DFT results

Co2Hf2NbN5 (space group C2/m) | r2SCAN | max. atomic moment: 1.89 Bohr magnetons | saturation magnetic polarisation J_s: 0.00 T | min(E_non-FM) − E_FM: -39 meV per magnetic atom